Simulation summary

Compound & Space group & Case & Method & Result \\
\hline
AlCuRu₂ & P4/mmm & - & DFT-r2SCAN & ρ_0 × λ (∥ c) 7.471 10⁻¹⁶ Ω m² \\
Nb₃C₂ & R3m & - & DFT-r2SCAN & ρ_0 × λ (∥ c) 16.11 10⁻¹⁶ Ω m² \\
Sc₂Y₂O & P4/mmm & - & DFT-r2SCAN & ρ_0 × λ (∥ c) 11.41 10⁻¹⁶ Ω m² \\
GaYMgGe₂ & P3m1 & - & DFT-PBEsol & ρ_0 × λ (∥ c) 52.48 10⁻¹⁶ Ω m²; Poisson's ratio from the Hill-averaged bulk and shear moduli 0.244; longitudinal sound speed in the polycrystalline material 4.909 km/s; v_t (polycrystal) 2.856 km/s; Debye temperature from elastic constants 340.5 K \\
ordered Ba₀.₅Ca₀.₅CuSi & P-3m1 & - & DFT-r2SCAN & ρ_0 × λ (∥ c) 30.89 10⁻¹⁶ Ω m² \\
Ru₂LaSi₂B & P4/mmm & cell parameters taken from LaRu₂Al₂B & DFT-r2SCAN & ρ_0 × λ (∥ c) 13.10 10⁻¹⁶ Ω m² \\
IrRh₅ & P4/mmm & - & DFT-r2SCAN & ρ_0 × λ (∥ c) 4.221 10⁻¹⁶ Ω m² \\
Nb₂ScSi & P4/mmm & - & DFT-r2SCAN & ρ_0 × λ (∥ c) 13.99 10⁻¹⁶ Ω m² \\
Ga₂CuPd₃ & P4/mmm & - & DFT-r2SCAN & ρ_0 × λ (∥ c) 17.61 10⁻¹⁶ Ω m² \\
LaHfNi2Ge2 & P-3m1 & on the lattice of LaTiNi2Ge2 & DFT-PBEsol & ρ_0 × λ (∥ c) 14.21 10⁻¹⁶ Ω m² \\
Al₂CuPt & P-6m2 & - & SOGGA11 & ρ_0 × λ (∥ c) 10.10 10⁻¹⁶ Ω m² \\
NiHfSc & P4/nmm & cell parameters taken from YHfNi & DFT-r2SCAN & ρ_0 × λ (∥ c) 15.91 10⁻¹⁶ Ω m² \\
ZrAg & P-3m1 & - & DFT-r2SCAN & ρ_0 × λ (∥ c) 25.43 10⁻¹⁶ Ω m² \\
In₂ZnAg₃ & P4/mmm & cell parameters taken from Mg₃ZnIn₂ & DFT-r2SCAN & ρ_0 × λ (∥ c) 11.37 10⁻¹⁶ Ω m² \\
In₂AuSrGe & I4mm & - & DFT-r2SCAN & ρ_0 × λ (∥ c) 55.88 10⁻¹⁶ Ω m² \\
Zn₂AuBaSi & I4mm & - & DFT-r2SCAN & ρ_0 × λ (∥ c) 15.96 10⁻¹⁶ Ω m² \\
Ni₂BaAs₂ & I4/mmm & cell parameters taken from BaRu₂As₂ & DFT-r2SCAN & ρ_0 × λ (∥ c) 33.03 10⁻¹⁶ Ω m² \\
RhScLa & P4/nmm & - & DFT-PBEsol & ρ_0 × λ (∥ c) 8.182 10⁻¹⁶ Ω m² \\
YZrTe & P4/nmm & on the lattice of ScZrTe & DFT-r2SCAN & ρ_0 × λ (∥ c) 26.89 10⁻¹⁶ Ω m² \\
CaRuRhAs2 & I-4m2 & - & DFT-r2SCAN & ρ_0 × λ (∥ c) 16.09 10⁻¹⁶ Ω m² \\
LaAu3Cu2 & P6/mmm & - & DFT-r2SCAN & ρ_0 × λ (∥ c) 7.184 10⁻¹⁶ Ω m² \\
RuPtW & P4/nmm & - & DFT-PBEsol & ρ_0 × λ (∥ c) 33.54 10⁻¹⁶ Ω m²; Poisson's ratio from the Hill-averaged bulk and shear moduli 0.308; longitudinal sound speed in the polycrystalline material 5.184 km/s; v_t (polycrystal) 2.730 km/s; Debye temperature from elastic constants 371.1 K \\
SnInAu & P6₃mc & - & DFT-PBEsol & ρ_0 × λ (∥ c) 11.95 10⁻¹⁶ Ω m²; ΔE relative to F-43m 59.04 meV atom⁻¹ \\
Ru3Ge2 & P-3m1 & - & DFT-r2SCAN & ρ_0 × λ (∥ c) 7.538 10⁻¹⁶ Ω m² \\